{"compound": "Fe4 Ni15 Sn1", "space_group": "P4/mmm", "method": "r²SCAN", "remark": "the magnetic order is undecided", "largest atomic magnetic moment [μ_B]": 3.21, "saturation magnetization [T]": 1.15, "absolute DOS spin polarization at E_F [%]": 51, "FM stabilisation energy against the most favourable competing order [meV per magnetic atom]": 2}